1. leiteite (ZnAs₂O₄), vacant Zn site (Va_Zn): r2SCAN+rVV10 with HSE06 band edges emission width at 300 K (electron capture at charge -1) 0.62 eV
2. wurtzite GaN, pair made of B substituting for Ga and In substituting for Ga (B_Ga–In_Ga): DFT (r2SCAN) transition level above valence band (+1/0) -0.34 eV